DFT results

[HSE] hexagonal Y5Si3 (P6_3/mcm), Zr dopant on an Y site (8-fold site), site fraction 1/20: near-Fermi-level density of states (DOS, window half-width ≈ 0.4 eV) = 0.467 states/eV per atom
[r²SCAN+rVV10] V2PdCu (P4/mmm), neutral Pd-on-V antisite, 32-atom cell: near-Fermi-level density of states (DOS, window half-width ≈ 0.4 eV) = 0.924 states/eV per atom
[rMS-RPBEl] tetragonal Ag20FeCu11 (I4mm): near-Fermi-level density of states (DOS, window half-width ≈ 0.4 eV) = 0.335 states/eV per atom, spin polarisation near the Fermi level = -15.17 %, largest atomic spin magnetic moment = 2.982 μB
[GGA-PBEsol] gamma-titanium aluminide, Ru dopant on a Ti site, 6.25% Ru doping: near-Fermi-level density of states (DOS, window half-width ≈ 0.4 eV) = 0.864 states/eV per atom
[PBEsol+SOC] TiMnTe4 (P-3m1): near-Fermi-level density of states (DOS, window half-width ≈ 0.4 eV) = 0.665 states/eV per atom, largest atomic spin magnetic moment = 3.018 μB, maximum absolute site-resolved orbital moment m_orb = 0.075 μB
[rVV10] monoclinic zirconium tritelluride (P2_1/m), Se dopant on a Te site (site 3 of 3), site fraction 1/24: near-Fermi-level density of states (DOS, window half-width ≈ 0.4 eV) = 0.340 states/eV per atom
[BEEF-vdW] monoclinic Bi5S7 (C2/m), neutral vacant S site (site 3 of 4), calculated in a cell of 36 atoms: near-Fermi-level density of states (DOS, window half-width ≈ 0.4 eV) = 0.219 states/eV per atom
[HSE] Zr6NO (R-3), S substituting for N, 1 in 4: near-Fermi-level density of states (DOS, window half-width ≈ 0.4 eV) = 0.384 states/eV per atom
[GGA-PBEsol] tetragonal RbF2 (I4/mmm): near-Fermi-level density of states (DOS, window half-width ≈ 0.4 eV) = 0.848 states/eV per atom
[HSE] tetragonal MgAg2Cu (I-4m2), neutral vacant Mg site, calculated in a cell of 36 atoms: near-Fermi-level density of states (DOS, window half-width ≈ 0.4 eV) = 0.252 states/eV per atom
[GGA-PBEsol] TiMoSi (Pnma): near-Fermi-level density of states (DOS, window half-width ≈ 0.4 eV) = 0.520 states/eV per atom
[GGA-PBEsol] cubic PtAg3 (Pm-3m), Lu dopant on a Pt site, site fraction 1/8: near-Fermi-level density of states (DOS, window half-width ≈ 0.4 eV) = 0.334 states/eV per atom
[LDA] tetragonal ZrTi2Fe3 (P4/mmm): near-Fermi-level density of states (DOS, window half-width ≈ 0.4 eV) = 0.647 states/eV per atom
[GGA-PBEsol] orthorhombic pentatantalum trisilicide (Fmmm), In dopant on a Ta site (11-fold site), site fraction 1/20: near-Fermi-level density of states (DOS, window half-width ≈ 0.4 eV) = 0.361 states/eV per atom
[r²SCAN+rVV10] hexagonal Mo2Ga2C (P6_3/mmc), Al dopant on a Mo site, 25% Al doping: near-Fermi-level density of states (DOS, window half-width ≈ 0.4 eV) = 0.353 states/eV per atom
[GGA-PBEsol] tetragonal Zr3In2Al (P4/mmm), neutral Al on the Zr site (next to 8 In and 4 Zr), calculated in a cell of 24 atoms: near-Fermi-level density of states (DOS, window half-width ≈ 0.4 eV) = 0.619 states/eV per atom
[OFR2] Zr2Si2TeSe (P4mm), S substituting for Se, 12.5% S: near-Fermi-level density of states (DOS, window half-width ≈ 0.4 eV) = 0.196 states/eV per atom
[rVV10] trigonal NbW3S5Te3 (P3m1), neutral W on the Te site (site 1 of 3), calculated in a cell of 36 atoms: near-Fermi-level density of states (DOS, window half-width ≈ 0.4 eV) = 0.421 states/eV per atom
[r²SCAN+SOC] Hf4SeS (P-6m2), Ti substituting for Hf (3-fold site), 1 in 16: near-Fermi-level density of states (DOS, window half-width ≈ 0.4 eV) = 0.472 states/eV per atom
[r²SCAN+D3(BJ)-ATM+SOC] hexagonal Ta4AuC3 (P6_3/mmc), B dopant on a C site (site 2 of 2), 16.7% B doping: near-Fermi-level density of states (DOS, window half-width ≈ 0.4 eV) = 0.378 states/eV per atom
[r²SCAN+D3(BJ)-ATM] La8SnSb3Te4 (R-3m): near-Fermi-level density of states (DOS, window half-width ≈ 0.4 eV) = 0.399 states/eV per atom
[r²SCAN] Pd9Sn2Bi (P4/mmm), Al substituting for Sn, 1 in 4 (remark: doubtful: the average over energy may be far from the value at the Fermi level itself, and can even change the other way): near-Fermi-level density of states (DOS, window half-width ≈ 0.4 eV) = 0.275 states/eV per atom
[r²SCAN] monoclinic MnRh2Pd6 (C2/m) (remark: not the ground state): near-Fermi-level density of states (DOS, window half-width ≈ 0.4 eV) = 1.170 states/eV per atom, spin polarisation near the Fermi level = -2.76 %, largest atomic spin magnetic moment = 4.166 μB
[MS-PBEl] tetragonal Zr2MoSi2 (P4/mbm): near-Fermi-level density of states (DOS, window half-width ≈ 0.4 eV) = 0.383 states/eV per atom
[r²SCAN-L] tetragonal ZrIrIn5 (P4/mmm), neutral vacant In site (12-fold site), calculated in a cell of 28 atoms: near-Fermi-level density of states (DOS, window half-width ≈ 0.4 eV) = 0.399 states/eV per atom
[HSE12] monoclinic Ru2PdNiSi4 (Pm): near-Fermi-level density of states (DOS, window half-width ≈ 0.4 eV) = 0.149 states/eV per atom
[r²SCAN+SOC] trigonal Zr6SnBi2 (P31m), neutral vacant Zr site (11-fold site), calculated in a cell of 27 atoms: near-Fermi-level density of states (DOS, window half-width ≈ 0.4 eV) = 0.515 states/eV per atom
[GGA-PBEsol] trigonal Ag2Cu5Al5 (P3m1), Ga dopant on an Al site (site 4 of 5), 20% Ga doping: near-Fermi-level density of states (DOS, window half-width ≈ 0.4 eV) = 0.305 states/eV per atom
[HSEsol] tetragonal Ta4Ir4Al7Pb (I4/mmm), middle impurity pair: near-Fermi-level density of states (DOS, window half-width ≈ 0.4 eV) = 0.256 states/eV per atom
[HSE12s] AlB2-type titanium diboride: near-Fermi-level density of states (DOS, window half-width ≈ 0.4 eV) = 0.109 states/eV per atom
[optB88-vdW] cubic Mg6FeO8 (Fm-3m), N dopant on an O site (5-fold site), site fraction 1/16: near-Fermi-level density of states (DOS, window half-width ≈ 0.4 eV) = 0.186 states/eV per atom, spin polarisation near the Fermi level = -96.59 %, net spin magnetization integrated over the cell = 5 μB, largest atomic spin magnetic moment = 2.037 μB
[EV93] TiVMoCo (P4mm): near-Fermi-level density of states (DOS, window half-width ≈ 0.4 eV) = 1.010 states/eV per atom